DFT results

Q: What does r²SCAN+rVV10 give for a wurtzite Al₀.₆₇Sc₀.₃₃N(0001) capacitor with short-circuited Mo(110) electrodes (8 cation planes thick, ordered alloy with zigzag chains of the rarer cation, bcc Mo strained to fit the film, abrupt single-domain model, with Hf in place of all the outermost cations at its top interface, polarized away from the top interface, at the interface that the polarization points toward) (remark: not checked against measurements)?
A: The out-of-plane separation Δz between the film's outermost cations and the electrode's terminating plane is 2.59 Å, the intralayer buckling of the electrode's 1st layer is 0.41 Å, the Bader charge per unit area of the electrode half nearer the interface is -3.24 e/nm², the mean N Bader charge (outermost N sites of the film) is -2.21 e and the height of the film's outermost N atom relative to its last cation plane is -0.35 Å.

Q: What does r²SCAN+rVV10 give for a wurtzite Zn₀.₆₇Mg₀.₃₃O(0001) capacitor with short-circuited Ta(110) electrodes (8 cation planes thick, ordered alloy with zigzag chains of the rarer cation, bcc Ta strained to fit the film, single domain, at the interface that the polarization points away from) (remark: not checked against measurements; an interface reacted)?
A: The out-of-plane separation Δz between the film's outermost cations and the electrode's terminating plane is 2.41 Å, the intralayer buckling of the electrode's 1st layer is 0.31 Å, the Bader charge per unit area of the electrode half nearer the interface is 9.20 e/nm², the mean O Bader charge (outermost O sites of the film) is -1.37 e and the height of the film's outermost O atom relative to its last cation plane is 2.68 Å.

Task: estimate the r²SCAN+rVV10 result for a ferroelectric Pca2_1 Hf₀.₅Zr₀.₅O₂(111) film sandwiched between Ru(0001) electrodes under short-circuit conditions (6 cation planes thick, ordered alloy, hcp Ru strained to fit the film, abrupt single-domain model, polarization counted from cubic fluorite, with W in place of the metal of the electrode's first plane at its top interface, polarized toward the top interface, at the interface that the polarization points toward) (remark: not checked against measurements; the film became distorted at an interface).
Answer: out-of-plane separation Δz between the film's outermost cations and the electrode's terminating plane 2.68 Å, intralayer buckling of the electrode's 1st layer 0.37 Å, Bader charge per unit area of the electrode half nearer the interface 1.11 e/nm², mean O Bader charge (outermost O sites of the film) -1.31 e and height of the film's outermost O atom relative to its last cation plane 1.21 Å

Task: estimate the r²SCAN+rVV10 result for a Pca2_1 Hf₀.₅Zr₀.₅O₂(001) ferroelectric capacitor with RuAl(110) top and bottom electrodes in short circuit (8 cation planes thick, ordered alloy, CsCl-type RuAl strained to fit the film, abrupt single-domain model, polarization counted from cubic fluorite, with 1/2 O added and 1/2 H added for each outermost cation at its top interface, polarized away from the top interface, at the interface that the polarization points away from) (remark: not checked against measurements).
Answer: out-of-plane separation Δz between the film's outermost cations and the electrode's terminating plane 2.84 Å, intralayer buckling of the electrode's 1st layer 0.43 Å, Bader charge per unit area of the electrode half nearer the interface 9.51 e/nm², mean H Bader charge (outermost H sites of the film) -0.40 e, mean O Bader charge (outermost O sites of the film) -1.35 e and height of the film's outermost H atom relative to its last cation plane 1.97 Å